NbSiC2 (P63mc) by DFT (LDA) → a 3.163 Å, c-axis length 11.01 Å
cotunnite-type CaH2 (#62), neutral F interstitial, 24-atom cell, Ca-rich by PW91 (remark: doubtful: it includes the strain energy of another functional's geometry) → defect formation energy -3.02 eV